triclinic Cs₂Ce₃Br₈ [P1̄]; r2SCAN+U; Cs 5p orbital occupancy per atom 6.0; occupied Cs 5p band center relative to the valence band maximum -10.40 eV; Ce 5d orbital occupancy per atom 1.8; Ce 4f orbital occupancy per atom 1.3; occupied Ce 4f band center relative to the valence band maximum -1.32 eV; Br 4p orbital occupancy per atom 5.5
orthorhombic WCo₂Rh [Cmcm]; r²SCAN; W 5d orbital occupancy per atom 5.0; centre of gravity of the occupied W 5d states with respect to the Fermi energy -3.38 eV; Co 3d orbital occupancy per atom 7.8; centre of gravity of the occupied Co 3d states with respect to the Fermi energy -2.33 eV; Rh 4d orbital occupancy per atom 8.2; centre of gravity of the occupied Rh 4d states with respect to the Fermi energy -3.45 eV
hexagonal La₆PdGe₂ [P6̄2m]; r²SCAN; Ge 4s orbital occupancy per atom 1.4; centre of gravity of the occupied Ge 4s states with respect to the Fermi energy -7.95 eV; Ge 4p orbital occupancy per atom 2.9; centre of gravity of the occupied Ge 4p states with respect to the Fermi energy -1.83 eV
trigonal K₃HgZn₂F₉ [P3̄m1]; r²SCAN; K 3p orbital occupancy per atom 6.0; occupied K 3p band center relative to the valence band maximum -11.40 eV; Hg 5d orbital occupancy per atom 9.9; occupied Hg 5d band center relative to the valence band maximum -4.31 eV; Zn 3d orbital occupancy per atom 9.9; occupied Zn 3d band center relative to the valence band maximum -3.47 eV
Ba3La3YTe8 [R-3m]; r2SCAN+rVV10; Ba 5p orbital occupancy per atom 6.0; centre of gravity of the occupied Ba 5p states with respect to the Fermi energy -14.57 eV; La 5d orbital occupancy per atom 2.0; La 4f orbital occupancy per atom 0.2; centre of gravity of the occupied La 4f states with respect to the Fermi energy -2.76 eV; Y 4d orbital occupancy per atom 1.8
triclinic Cu₆MgOF₁₁ [P1]; r2SCAN+U; Cu 3d orbital occupancy per atom 9.3; occupied Cu 3d band center relative to the valence band maximum -3.89 eV; O 2p orbital occupancy per atom 5.1; occupied O 2p band center relative to the valence band maximum -4.14 eV; F 2p orbital occupancy per atom 5.7; occupied F 2p band center relative to the valence band maximum -5.02 eV
rhombohedral Sc₄IrPd₂Ag [R3̄m]; r²SCAN; Ag 4d orbital occupancy per atom 9.7; centre of gravity of the occupied Ag 4d states with respect to the Fermi energy -5.59 eV
VTeI [P21/m]; r2SCAN+rVV10; V 3d orbital occupancy per atom 3.8; occupied V 3d band center relative to the valence band maximum -1.54 eV; Te 5s orbital occupancy per atom 1.8; occupied Te 5s band center relative to the valence band maximum -10.88 eV; Te 5p orbital occupancy per atom 4.4; occupied Te 5p band center relative to the valence band maximum -2.39 eV
monoclinic Mg₅Zr [C2/m]; r²SCAN; Zr 4d orbital occupancy per atom 3.8; centre of gravity of the occupied Zr 4d states with respect to the Fermi energy -1.15 eV
Ba5Mg4Zn4 [I4/m]; r²SCAN; Ba 5p orbital occupancy per atom 6.0; centre of gravity of the occupied Ba 5p states with respect to the Fermi energy -14.31 eV; Zn 3d orbital occupancy per atom 10; centre of gravity of the occupied Zn 3d states with respect to the Fermi energy -7.23 eV
cubic Li₂CuSn [F4̄3m]; r²SCAN; Cu 3d orbital occupancy per atom 9.8; centre of gravity of the occupied Cu 3d states with respect to the Fermi energy -3.00 eV; Sn 5s orbital occupancy per atom 1.5; centre of gravity of the occupied Sn 5s states with respect to the Fermi energy -7.58 eV; Sn 5p orbital occupancy per atom 3.8; centre of gravity of the occupied Sn 5p states with respect to the Fermi energy -2.43 eV
orthorhombic Co₄GaAl₃ [Pmmm]; r²SCAN; Co 3d orbital occupancy per atom 8.1; centre of gravity of the occupied Co 3d states with respect to the Fermi energy -2.09 eV; Ga 4s orbital occupancy per atom 1.0; centre of gravity of the occupied Ga 4s states with respect to the Fermi energy -8.01 eV; Ga 4p orbital occupancy per atom 2.4; centre of gravity of the occupied Ga 4p states with respect to the Fermi energy -4.66 eV
LaPd3Ga [Imma]; r²SCAN; Ga 4s orbital occupancy per atom 1.2; centre of gravity of the occupied Ga 4s states with respect to the Fermi energy -7.10 eV; Ga 4p orbital occupancy per atom 2.2; centre of gravity of the occupied Ga 4p states with respect to the Fermi energy -2.92 eV
Cs2Ce2ScS6 [C2/m]; r2SCAN+rVV10; Cs 5p orbital occupancy per atom 6.0; centre of gravity of the occupied Cs 5p states with respect to the Fermi energy -8.87 eV; Ce 5d orbital occupancy per atom 2.0; Ce 4f orbital occupancy per atom 1.1; centre of gravity of the occupied Ce 4f states with respect to the Fermi energy -0.92 eV; Sc 3d orbital occupancy per atom 1.5
Sc2B3C [Pmm2]; r²SCAN; Sc 3d orbital occupancy per atom 1.9; centre of gravity of the occupied Sc 3d states with respect to the Fermi energy -2.86 eV; B 2p orbital occupancy per atom 2.5; centre of gravity of the occupied B 2p states with respect to the Fermi energy -4.51 eV; C 2p orbital occupancy per atom 3.3; centre of gravity of the occupied C 2p states with respect to the Fermi energy -5.41 eV
monoclinic C₁₁H₉N₅O₈ [Cc]; r2SCAN+rVV10; C 2p orbital occupancy per atom 2.5; occupied C 2p band center relative to the valence band maximum -5.48 eV; H 1s orbital occupancy per atom 0.5; occupied H 1s band center relative to the valence band maximum -6.89 eV; O 2p orbital occupancy per atom 4.4; occupied O 2p band center relative to the valence band maximum -4.10 eV